DFT results

Crystal	Space group	System	Theory	Calculated smallest direct gap [eV]
CsPb2F5	I4/mmm	-0.8% uniaxial strain along [100]	DD-r²SCANH	6.416
Fr2LuAgBr6	Fm-3m	+1.5% uniaxial strain along [110], other dimensions held	TASK	5.056